Calculated properties

| Formula | Space group | System | Method | Unit-cell edge length a [Å] | c-axis lattice parameter [Å] | Theoretical density [g/cc] | Average nearest-neighbor distance [Å] | Shortest Si–neighbor distance in the first coordination shell [Å] | Maximum first-shell Si–neighbour separation r$_{max}$ [Å] |
|---|---|---|---|---|---|---|---|---|---|
| Lu$_2$Sc$_2$Si$_3$ | P$\bar{6}$m2 | at 2 gigapascals | PBEsol | 4.440 | 9.751 | 5.227 | 2.593 | 2.424 | 2.671 |